| formula | symmetry | system | method | remark | result |
|---|---|---|---|---|---|
| zinc-blende SiGe | F-43m | Zn on Si's site, an ordered alloy, charge -1, spin 1/2, about Cs symmetry, nucleus: Ge with 3 Si at 2.38 to 2.41 Å and 1 Zn at 2.39 Å, 3.93 Å from the atom with the most spin, mean of 2 alike | HSE06 | probably depends on the cell's size; the isotropic part lacks core polarization | isotropic ⁷³Ge hyperfine coupling a -3.91 MHz; axial ⁷³Ge hyperfine coupling b (A∥ = a + 2b) -1.83 MHz |
| initially clean TiO2-ended tetragonal SrTiO3(001) slab in which 0.8 O nm⁻² have each been replaced by 2 Cl | - | reaction O(surface) + Cl2(g) → 2 Cl(surface) + 1/2 O2(g), periodic surface cell, 1.21 nm² in area | rev-vdW-DF2//r2SCAN+rVV10 | not checked against measurements | mean reaction energy (from zero up to this coverage) -1.19 eV |
| pristine copper (111) surface | - | one impact of a neutral 5 eV F atom, at normal incidence, lateral offsets 0.71 Å and 1.90 Å from two Cu atoms at the top, surface at 0 K, at F_max on the projectile | RPBE on r2SCAN geometries | not checked against measurements; one trajectory, not a mean | potential energy (relative to the slab at rest and the projectile far away) 2.38 eV |
| a-Ta2O5 (4.7 OH/nm²) | - | C atom (bonded to H and 2 C; one of 3 alike) of intact adsorbed pyridine, areal coverage of 0.79 per square nanometer | r2SCAN ΔSCF on r2SCAN+rVV10 geometries | not checked against measurements; one small patch, and a learned potential made the glass; the surface is metastable, as it has a lower form | core-level C 1s binding-energy shift (relative to C bonded to H and 2 C in gaseous pyridine, a mean over 3 such atoms) -0.82 eV; initial-state part of the C 1s shift (relative to C bonded to H and 2 C in gaseous pyridine, a mean over 3 such atoms) 0.36 eV; final-state (screening) part of the C 1s shift (relative to C bonded to H and 2 C in gaseous pyridine, a mean over 3 such atoms) -1.18 eV |
| 6-cation-layer unsupported (101) slab of anatase TiO2 (space group I41/amd) | - | p(2×1), clean surfaces, 1 Si on Ti sites per 39 Å², dopants in the central layers | one-shot HSE06 on r2SCAN+rVV10 orbitals and geometries | not checked against measurements; the k-mesh can miss a band edge | ionisation energy (mean of both faces) 8.31 eV |
| aqueous reaction [Ga(C3H2O4)2(H2O)2]⁻ + C3H2O4²⁻ → [Ga(C3H2O4)3]³⁻ + 2 H2O | - | ligand, in any protonation state: malonate | PBE0-D3(BJ)/SMD//B3LYP-D4 with 12 explicit outer waters | the same calculation in ωB97M-V/SMD missed its lab check; the method's mean absolute error on like measurements is 3.3 log units | log10 of the binding constant at 25 °C -1.3 |
| TiCl4 adsorbed on the H-precovered Si-terminated C54-TiSi2(111) surface (17.6 H/nm²) | - | slab area 1.36 × 10⁻¹⁴ cm² per cell | optB88-vdW//rev-vdW-DF2 | the same calculation in rev-vdW-DF2 missed its lab check on clean surfaces; the surface itself rearranges; the layer has a lower arrangement that the search missed; the search may have missed a lower arrangement of the layer; may include a further rebuilding of the surface | adsorption energy (negative if bound) -0.56 eV |
| HfSiO4 | I41/amd | La on Hf's site, charge +1, spin 1, about C1 symmetry | r2SCAN on HSE06 geometries | the defect's images may have set the spin's place | net spin on all the Hf atoms -0.04 electrons; net spin on all the La atoms 0.01 electrons; net spin on all the O atoms 2.06 electrons; net spin on all the Si atoms -0.03 electrons |
| Ge(001) 2×1 surface without co-adsorbates | - | reaction AsHC(CH3)3* → AsH* + H* + CH2C(CH3)2(g) (β-hydride elimination; the group's β H atom goes to a surface Ge atom that is two bonds from its site) at the two atoms of one dimer (Ge-AsHC(CH3)3 and Ge-H), slab model with a 2.56 nm² lateral cell | transition-state theory on HSE06-D3(BJ)//r2SCAN+rVV10 | not checked against measurements; a lower path may exist | log10 of the rate constant of crossing the barrier in s⁻¹ (300 °C) -7.9; log10 of the rate constant of crossing the barrier in s⁻¹ (400 °C) -4.7; log10 of the rate constant of crossing the barrier in s⁻¹ (500 °C) -2.4 |
| the aqueous cleavage of the Si-Cl bond of Si(SiH3)3-Cl (a cluster model of silicon after a halogen's etch) by F⁻ | - | 3 further explicit waters, etchant at 1 mol/L, associative path | LC-ωPBE-D3(BJ)/SMD//B3LYP-D4 | this method missed its lab check; no saddle was found, so a constrained structure stands in for it | Gibbs energy of the second transition state relative to the separated reactants (Si-Cl breaks, 25 °C) -9.6 kJ/mol |
| S-substituted anatase TiO2(001) (0.8 O per nm² replaced by S, starting from the bare surface) | - | periodic surface cell, 1.28 nm² in area | r2SCAN+rVV10 | the starting surface has a lower form | mean Bader charge before the modification (surface Ti bonded to 1 S of the added atoms) 2.29 e; mean Bader charge after the modification (surface Ti bonded to 1 S of the added atoms) 2.22 e; mean length of the intact back bonds to O before the modification (surface Ti bonded to 1 S of the added atoms) 1.941 Å; mean length of the intact back bonds to O after the modification (surface Ti bonded to 1 S of the added atoms) 1.914 Å |
| ZrO2(-111) (monoclinic, clean surface) | - | Ga atom (bonded to 3 C, and to O of the surface) of intact adsorbed GaEt3, areal coverage of 0.75 per square nanometer | r2SCAN on r2SCAN+rVV10 geometries | - | Bader charge of Ga (ground state) 1.36 e; Bader charge of Ga (with the core hole, counting its charge) 1.63 e; adsorbate's gain of Bader electrons with the core hole (which overstates the charge transfer) 0.19 |
| a-Ga-Zn-O (cation ratio Ga:Zn = 2:1) | - | O atom (bonded to 3 Ga; 2.71 Å from the defect) at an O vacancy holding one H (charge +1; as H on metal; the missing O was bonded to 2 Ga and 1 Zn; nearest metals Zn at 1.9 Å, Ga at 2.0 Å, Ga at 2.5 Å, Ga at 3.1 Å and Ga at 3.2 Å) | LAK on r2SCAN geometries | such values missed their lab check; a learned potential made the glass | quadrupole coupling C_Q of ¹⁷O 5.26 MHz |
| bilayer of WSiGeN4 (N-Ge-N-W-N-Si-N from the bottom) on MoSi2N4 with its upper layer shifted 5/6 of the cell's long diagonal from AbBcBbA AbBcBbA stacking | - | sites lettered from the bottom, anions in capitals, strained to a common lattice, AbBcBbA BcCaCcB is at 1/3 | r2SCAN+rVV10 | not checked against measurements | energy relative to AbBcBbA BcCaCcB stacking 43.24 meV per unit cell; interlayer spacing between the facing atomic planes 3.199 Å; electrostatic potential step (vacuum above minus below) 531.7 mV |
| W | Pm-3n, #223 | S_i defect, H2S and H2 partial pressures of 1 bar each, compound formation neglected | PBEsol on rescaled r2SCAN geometries | not checked against measurements | log10 of the solubility in S atoms per host atom (100 °C) -53.4; log10 of the solubility in S atoms per host atom (400 °C) -31.0; log10 of the solubility in S atoms per host atom (800 °C) -20.5 |
| bare NiO(100) surface | - | reaction NiCl2* + pyridine(g) → NiCl2(py)* (py = pyridine) at a top Ni atom (originally bonded to 5 O), periodic surface cell, 1.38 nm² in area | ωB97M-V//r2SCAN+rVV10 | not checked against measurements | reaction energy of the ligand's uptake -1.45 eV |
| non-crystalline Ga2O3 | - | Ga atom (bonded to 5 O at 1.87 to 2.03 Å) (the lower in coupling of 2 such), pristine, quenched model 7 | HSE06 on r2SCAN geometries | such values missed their lab check; a learned potential made the glass | quadrupole coupling C_Q of ⁷¹Ga -15.5 MHz |
| α-cristobalite SiO2(101) surface with 4.9 single silanol groups per nm² | - | band of the O-H stretch of hydrogen-bonded OH bonded to Si (one mode per cell) at the reacting site after the step Hf-O-H* + TiCl4 → Hf-O-TiCl3* + HCl (earlier: HfCl4 binds at O-H and loses Cl as HCl, then H2O replaces the grafted group's Cl with OH, releasing HCl (three times)), computational cell 1.6 nm² in area | r2SCAN+rVV10 | such values missed their lab check in r2SCAN+rVV10; the product may have lower forms | harmonic wavenumber 3528 cm-1; harmonic wavenumber with D in place of H 2573 cm-1 |
| reaction Mo(C6H6)2* → Mo(cyclo[CCHCHCHCHCH])(C6H6)* + H* on Mo(321) precovered with 10.8 O per nm² | - | slab area 1.67 × 10⁻¹⁴ cm² per cell | harmonic transition-state theory on RPBE//rev-vdW-DF2 | includes a transfer of charge that depends on the cell, and is probably overstated; an adsorbed state may be short-lived; it may split as it lands; may be too fast, as any rise to the separated fragments isn't counted | log10 of the forward rate constant in s⁻¹ (200 °C) 0.5; log10 of the forward rate constant in s⁻¹ (300 °C) 2.6; log10 of the forward rate constant in s⁻¹ (400 °C) 4.0 |
| one N atom on free-standing monolayer hexagonal BN containing one divacancy | - | at its landing spot on the sheet | HSE06-D3(BJ) on r2SCAN+rVV10 geometries | bonds of the sheet break open | net spin moment 1 μB; size of the largest atomic moment that opposes the main one (in its PAW sphere) 0.57 μB; size of the largest atomic moment (in its PAW sphere) 0.62 μB; calculated gap between the filled and empty levels at Γ (in a periodic sheet of 70 atoms) 2.15 eV |
| single Ta atom on freestanding 1H-phase MoSe2 monolayer with both Se atoms removed from each of two neighbouring columns | - | - | HSE06+rVV10 on r2SCAN+rVV10 geometries | the same calculation in r2SCAN+rVV10 missed its lab check | energy relative to the free atom (at the transition state for passing through) -6.99 eV; energy relative to an adatom on the pristine sheet (at the transition state for passing through) -4.59 eV |
| AsGa | - | Vac_As–Sn_Ga center, lowest-energy structure taken separately for each charge | DD-r2SCAN | - | transition level above valence band (+2/0) 0.62 eV; pressure coefficient of the transition level's height above the valence band (+2/0) -55 meV/GPa; pressure coefficient of the transition level's depth below the conduction band (+2/0) 169 meV/GPa |
| rock salt GaN with Mg on 16.7% of the cation sites and Ge on 16.7% of the cation sites | - | stress-free, one quasi-random Ga32Mg8Ge8N48 cell | r2SCAN+rVV10 | this method missed its lab check | energy relative to the wurtzite phase 656.7 meV per formula unit |
| InF3 (01-12) surface | - | ligand transfer F* + Si(CH3)3(NMe2) → NMe2* + SiF(CH3)3, which hands NMe2 to a top In atom (originally bonded to 6 F), periodic surface cell, 1.17 nm² in area | rev-vdW-DF2//r2SCAN+rVV10 | not checked against measurements; includes a rearrangement after desorption | desorption energy of the gaseous product -0.14 eV |